{"compound": "dellaite (Ca6Si3O11(OH)2)", "method": "r2SCAN meta-GGA", "hydrogen 1s occupation number per atom": 0.3, "centre of gravity of the occupied H 1s states with respect to the top of the valence band [eV]": -4.85, "silicon 3p occupation number per atom": 0.9, "centre of gravity of the occupied Si 3p states with respect to the top of the valence band [eV]": -3.42, "oxygen 2p occupation number per atom": 5.3, "centre of gravity of the occupied O 2p states with respect to the top of the valence band [eV]": -1.89}
{"compound": "Gd5C6Cl3", "space_group": "C2/m, no. 12", "method": "r2SCAN meta-GGA", "maximum ρλ over the transport axes [×10⁻¹⁶ Ω m²]": 85.7, "spin polarisation of the current [%]": -4}
{"compound": "Mn2Pt9In", "space_group": "P4/mmm", "method": "r2SCAN meta-GGA", "shear modulus [GPa]": 76.8, "Young's modulus E [GPa]": 207, "Poisson's ratio (μ)": 0.35, "density ρ [g cm⁻³]": 17.8, "bulk modulus under hydrostatic loading [GPa]": 223, "universal anisotropy": 0.30}
{"compound": "CaZrN2", "space_group": "R-3m", "method": "r2SCAN meta-GGA", "elastic modulus c11 [GPa]": 381, "elastic modulus c12 [GPa]": 89.1, "elastic modulus c13 [GPa]": 72.2, "elastic modulus c33 [GPa]": 350, "elastic modulus c44 [GPa]": 117, "elastic modulus c14 [GPa]": 1.6}
{"compound": "Ba3Au2In3", "space_group": "Cmcm, no. 63", "method": "r2SCAN meta-GGA", "L* value": 73, "color coordinate a*": 3, "b* value": 0.00, "CIE 1976 a,b chroma": 3}
{"compound": "CaCuNpSe3", "space_group": "Cmcm, no. 63", "method": "r2SCAN meta-GGA", "electron effective mass along a [m_0]": 0.34, "effective electron mass in the c direction [m_0]": 1.1, "electron effective mass along the b axis [m_0]": 1.4}
{"compound": "FePt2", "space_group": "Immm, no. 71", "method": "r2SCAN meta-GGA", "total DOS at the Fermi energy calculated with SOC [per eV per atom]": 0.61, "cohesive energy E_c including the spin-orbit interaction [eV/atom]": 5.23}
{"compound": "Mn5Ti(PO4)6", "space_group": "P1", "method": "HSE06 hybrid DFT", "maximum absolute local magnetic moment on Mn (atomic-sphere integration) [μB]": 4.25}
{"compound": "C9H10O3", "space_group": "P2_1, no. 4", "method": "r2SCAN+rVV10", "electron effective mass along a [m_0]": 1.2, "electron effective mass along the b axis [m_0]": 1.7}
{"compound": "YAgGa", "space_group": "P-62m, no. 189", "method": "r2SCAN meta-GGA", "wavelength at the reflectance minimum [nm]": 610, "reflectivity at the dip wavelength [%]": 47}
{"compound": "BaCa2MgPt", "space_group": "P4/mmm, no. 123", "method": "r2SCAN meta-GGA", "reflectivity (450 nm) [%]": 44, "reflectivity (550 nm) [%]": 48, "reflectivity (633 nm) [%]": 55, "reflectivity (650 nm) [%]": 56}
{"compound": "Zr2Fe5B4", "space_group": "Fmmm, no. 69", "method": "r2SCAN meta-GGA", "ΔH_f [eV/atom]": -0.33}
{"compound": "SrZnSi2", "space_group": "Cmcm, no. 63", "method": "r2SCAN meta-GGA", "average interband ε₂ between 800 and 2500 nm": 19}
{"compound": "K2In2Sb2O", "space_group": "C2/m", "method": "r2SCAN+rVV10", "electron effective mass along the b axis [m_0]": 0.13, "electron effective mass at 22° from the normal to the ab plane [m_0]": 0.37, "m_e* along [10−1] [m_0]": 0.91}
{"compound": "AgC2N3", "space_group": "P3_121, no. 152", "method": "r2SCAN+rVV10", "elastic modulus c11 [GPa]": 29.0, "elastic modulus c12 [GPa]": 13.6, "elastic modulus c13 [GPa]": 18.8, "elastic modulus c33 [GPa]": 50.4, "elastic modulus c44 [GPa]": 4.1, "elastic modulus c14 [GPa]": -3.7}
{"compound": "Pd2AgSb2", "space_group": "C2/m, no. 12", "method": "r2SCAN meta-GGA", "reflectivity (450 nm) [%]": 57, "reflectivity (550 nm) [%]": 62, "reflectivity (633 nm) [%]": 68, "reflectivity (650 nm) [%]": 68}